Calculated properties

At the r2SCAN+rVV10 level, fcc Pd(100) on top of rhombohedral Ga3PO7(11-20) shows a closest atomic contact across the interface of 2.12 Å and a dipole potential step across the interface of -0.481 eV.